Simulation summary

When NaLiMn2Se4 (space group Pm) is calculated with PBE, the spin polarisation in the vicinity of the Fermi level is 99.76 % and the largest on-site spin moment is 3.721 μ_B.
When B4PSb3 (space group Amm2) is calculated with PBE, the density ρ is 5.483 g cm⁻³, the average nearest-neighbor distance is 2.126 Å, the unit-cell edge length a is 3.609 Å, the unit cell dimension b is 7.216 Å, the c-axis lattice parameter is 10.22 Å and the mean distance between the boron site and the 4 closest atoms is 2.214 Å.